r2SCAN meta-GGA run on a-InGaZnO₄ (low density, 4.75 g/cc), In atom (bonded to 5 O at 2.05 to 2.29 Å), non-defective cell, melt-quench realization 6 (remark: such values missed their lab check, which had only other elements; a learned potential made the glass) finished: ¹¹⁵In quadrupolar coupling constant C_Q = 254 MHz, quadrupolar asymmetry = 0.35